According to r2SCAN, Tl3PS3 (space group R3m, No. 160) has a mass density of 6.576 g/cm³, a mean NN distance of 2.529 Å, a cell parameter a of 9.739 Å, a unit-cell edge length c of 6.828 Å and a P-site bond length averaged over the 3 nearest neighbours of 2.118 Å.